DFT results

[transition-state theory on optB88-vdW//r2SCAN+rVV10 (no better than guessing on published processes)] clean Ru(0001) vs. amorphous SiO2 with 4.1 OH/nm², initial uptake of (2,4-dimethylpentadienyl)(ethylcyclopentadienyl)ruthenium after the inhibitor acetic acid (100 Pa; a full layer wherever it stays), under 10 Pa of precursor (remark: r2SCAN+rVV10 missed its lab check on sticking probabilities; first steps on ideal surfaces, not a film's selectivity; one patch of a glass that a learned potential made; the slab has a lower form; this approach missed its lab check on selectivity; uptake on Ru(0001) is rough; uptake on SiO2 is rough): log10(R_Ru(0001)/R_SiO2) for uptake at 150 °C = -29.4